Calculated properties

ZrSc5GaTe2 in Amm2 / DFT (PBE) (remark: doubtful: it includes the strain energy of another functional's geometry) / Sc6GaTe2–Zr6GaTe2 mixing energy (P-62m endmembers as reference): -16.83 meV atom⁻¹
GaScZr5Te2 in Amm2 / SCAN (remark: doubtful: it includes the strain energy of another functional's geometry) / Sc6GaTe2–Zr6GaTe2 mixing energy (P-62m endmembers as reference): -21.98 meV atom⁻¹